Calculated properties

DFT-r2SCAN predicts that an Ir dopant on a W site (IrW) in wolframite-type magnesium tungstate (on 1 of 8 sublattice sites) has a total magnetic moment per cell of 3 μ_B.
DFT-HSE06 gives a N dopant on a Ni site (NNi) (site 1 of 2) in SrNi4O8 (R-3m, #166) (doped with 25% nitrogen) a total magnetic moment per cell of 3 μ_B and a largest local magnetic moment (spin contribution) of 1.975 μ_B.
rVV10 predicts that a Ti dopant on a Ga site (TiGa) in gallium(II) sulfide (GaS) (R-3m, #166) (doped with 25% titanium) (remark: doubtful: the moment doesn't fit the electron count, so bands are partly filled on this k-mesh) has a total magnetic moment per cell of 0.549 μ_B and a largest local magnetic moment (spin contribution) of 0.340 μ_B.
SCAN+rVV10 predicts that a Sb dopant on a Cu site (SbCu) in 3R-YCuO2 (on 1 of 7 sublattice sites) has a total magnetic moment per cell of 2 μ_B and a largest local magnetic moment (spin contribution) of 0.456 μ_B.
BEEF-vdW predicts that a neutral vacant Mo site (VMo) (next to 6 Te) in WMo3S4Te4 (P-6m2, #187) (48-atom supercell) has a total magnetic moment per cell of 0.003 μ_B and a largest local magnetic moment (spin contribution) of 0.000 μ_B.
DD-RSH-CAM predicts that Fe substituting for B in zinc-blende BP (F-43m) (1 in 27) has a total magnetic moment per cell of 1 μ_B and a largest local magnetic moment (spin contribution) of 2.022 μ_B.
HSE12s gives a Fe dopant on a Pt site (FePt) (next to 3 Ca, 3 In, 1 La and 4 Pt) in CaLaPt4In2 (P-6m2, #187) (on 1 of 16 sublattice sites) (remark: doubtful) a total magnetic moment per cell of 3.553 μ_B.
DFT-r2SCAN gives a neutral Sc vacancy (site 4 of 5) in YSc5InN7 (R3m) (42-atom cell) (remark: doubtful: the moment doesn't fit the electron count, so bands are partly filled on this k-mesh) a total magnetic moment per cell of 2.125 μ_B and a largest local magnetic moment (spin contribution) of 0.287 μ_B.
TASK predicts that neutral interstitial N (N_i) in ScIn6GaN8 (Pm, #6) (32-atom supercell) has a total magnetic moment per cell of 1 μ_B and a largest local magnetic moment (spin contribution) of 0.396 μ_B.
DFT-r2SCAN gives a C dopant on an As site (CAs) in Ba2MgAs2 (Ibam, #72) (on 1 of 12 sublattice sites) a total magnetic moment per cell of 1 μ_B.
r2SCAN+rVV10 gives a Pt dopant on an In site (PtIn) in IGZO (InGaZnO4) (R3m, #160) (on 1 of 4 sublattice sites) a total magnetic moment per cell of 0.906 μ_B and a largest local magnetic moment (spin contribution) of 0.534 μ_B.
DFT-r2SCAN predicts that a Ge dopant on an O site (Ge_O) (site 3 of 4) in NbVO5 (Pnma, #62) (on 1 of 20 sublattice sites) has a total magnetic moment per cell of 2 μ_B.